Calculated properties

RPBE//rev-vdW-DF2 predicts that CH3CH2OH* dissociation to CH3CHOH* + H* at the (0001) surface of ruthenium has an ETS − EIS, with the adsorbed reactant as initial state of 0.83 eV and a transition-state level on the energy profile, with the gas-phase reactant as zero of 0.80 eV.
optB88-vdW//rev-vdW-DF2 predicts that the reaction Rh(acac)(CO)2* → Rh(CH3C(O)CHC(CH2)O)(CO)2* + H* on Rh(211) (acac: acetylacetonate) (remark: the same calculation in rev-vdW-DF2 missed its lab check) has an ETS − EIS, with the adsorbed reactant as initial state of 0.67 eV and a transition-state level on the energy profile, with the gas-phase reactant as zero of -3.40 eV.